Calculated properties

InGaZnO4 (amorphous, quench rate = 3 K/ps), O atom (bonded to 1 In, 1 Ga and 2 Zn; 3.68 Å from the defect) at an O vacancy (charge +2; the missing O was bonded to 1 In, 1 Ga and 2 Zn; nearest metals Zn at 1.8 Å, Zn at 1.8 Å, Ga at 2.7 Å, In at 3.0 Å and Zn at 3.0 Å) by LAK on r2SCAN geometries (remark: such values missed their lab check; a learned potential made the glass; includes a lasting rearrangement of the glass) → nuclear quadrupole coupling constant C_Q of ¹⁷O -3.46 MHz